Simulation summary

| formula | space group | system | method | remark | result |
|---|---|---|---|---|---|
| Ho1 Na1 O6 Ti2 | Pmn21 | - | r²SCAN | 4f moments left out | total magnetic moment per atom 0.00 μB/atom |
| GeSeS | P21/c | (100) surface | r2SCAN+rVV10 | - | valence band maximum below the vacuum level 6.27 eV |
| PdPbSn | Cmce | (401) surface | r²SCAN | - | E_surf 0.57 J/m2 |
| Rb2UO4 (rubidium monouranate) | I4/mmm | - | r2SCAN+rVV10 | - | density 6.02 g/cc; cohesive energy (E_coh) 5.60 eV per atom |
| O2 Sc2 Te1 | I4/mmm | - | r2SCAN+rVV10 | - | formation energy from the elements -3.06 eV per atom |
| Bi4 O9 Zn1 | P2/c | - | r²SCAN | - | total magnetic moment per atom 0.00 μB/atom |
| Na6VO4(O2)2 | P21/m | - | r²SCAN | - | theoretical smallest direct band-gap energy E_g,dir 0.58 eV |
| NaLi2Tl3Cu2In2S10 | C2 | - | r²SCAN | - | density 4.70 g/cc; decomposition energy (negative if stable) 27 meV/atom; cohesive energy (E_coh) 3.32 eV per atom |
| Cd2 Li1 Te4 Tl1 | I-42m | - | an optimally tuned hybrid (PBE-based) | - | tuned percentage of short-range HF exchange 28.9 %; spread of the Wannier function used for tuning 7.89 Å² |
| Cd2I3 | P-3m1 | - | HSE06 | - | theoretical smallest direct band-gap energy E_g,dir 2.84 eV |
| Cs1 Nd1 Te2(10-14) surface | R-3m | - | r²SCAN | - | E_surf 0.26 J/m2 |
| TaAl12 | P63/m | - | PBEsol | - | atomic volume 16.2 Å³ per atom |
| Al1 B4 Ta1 | P6/mmm | neutral aluminum vacancy | r²SCAN | - | net moment change per monovacancy (ΔM_vac) 0.00 Bohr magnetons |
| In17 Li3 N18 | Pm | - | HSE06 | - | theoretical smallest direct band-gap energy E_g,dir 0.81 eV |
| Pt1 Sb1 Sm1(210) surface | F-43m | - | r²SCAN | - | E_surf 1.24 J/m2 |
| B7 Be1 La2 | Pnma | - | r2SCAN+rVV10 | - | formation energy from the elements -0.53 eV per atom |
| N1 V2 Zn1 | P63/mmc | - | r²SCAN | - | density 6.48 g/cc; decomposition energy (negative if stable) 63 meV/atom; cohesive energy (E_coh) 4.65 eV per atom; Fermi-level density of states 0.45 per eV per atom |
| BaLa2Ni6B6C3 | I4/mmm | - | r²SCAN | - | elastic shear modulus 67 GPa; Young's modulus (Y) 176 GPa |
| Ga1 Ir8 Si3 Zn4 | Pm-3m | - | r²SCAN | - | total magnetic moment per atom 0.00 μB/atom |
| Ba1 Cu4 La3 O12 | Im-3 | - | r²SCAN | - | elastic shear modulus 90 GPa; Young's modulus (Y) 228 GPa |
| Co6 Ga2 N1 | I4/mmm | - | r²SCAN | - | bulk modulus 196 GPa |
| Cu2 In3 Mn2(001) surface | Pnma | - | r²SCAN | - | electron work function 4.22 eV |
| BaTiO3 (barium metatitanate) | P63/mmc | (10-11) surface | r²SCAN | - | E_surf 0.98 J/m2 |
| BiO(NO3) | Pcca | scheme: MBD-FI, parts: layers | the tool for HSE06 with many-body dispersion | - | HSE06 exfoliation energy without dispersion correction -5.6 meV Å⁻² |
| Mo2 Ta1 W2(103) surface | I4/mmm | - | r²SCAN | - | E_surf 3.66 J/m2 |
| Ca1 Mn1 O6 Te1 | P312 | - | r2SCAN+U | - | atomic volume 12.4 Å³ per atom |
| B9 C2 N9 | P1 | - | HSE06 | - | theoretical electronic band gap 2.46 eV |
| Au1 In1 Pd3 Zn3(01-18) surface | R3m | - | the study of adsorption in HSE06 (starting from r2SCAN's structures) | on one of two sides that nearly tie | H adsorption energy (HSE06) -0.29 eV; HSE06 adsorption energy of CO -0.94 eV; difference in adsorption energy (H minus CO) at the HSE06 level 0.65 eV |
| NaRaBiTe3 | Cmcm | - | r2SCAN+rVV10 | - | bulk modulus 33 GPa |
| Cs2 Mg2 Se1 Si1 | Pmma | - | G₀W₀@r2SCAN | - | theoretical E_g^QP (G₀W₀) 1.38 eV |
| Mo3 N2 | P63/mmc | - | r²SCAN | - | atomic volume 11.2 Å³ per atom |
| F9 Sn2 Ta1 | P213 | - | HSE06 | - | theoretical electronic band gap 4.60 eV |